Calculated properties

| Compound | Space group | System | Method | Result |
|---|---|---|---|---|
| TaTi3O8 | Pmmm | - | r2SCAN | volume 10.9 Å³ per atom |
| CuPt-type InGaP2 | - | (11-20)-oriented surface, 6.1 Å thin film | PBEsol+D3(BJ) | ionization energy 5.36 eV |
| AuBe5-type ZrNi5 | F-43m | Hf replacing Zr, site fraction 1/4 | PET-OMat-S (machine-learned potential) | substitution energy -0.14 eV |
| Ge7C | P3m1 | - | PBEsol | volume 20.1 Å³ per atom |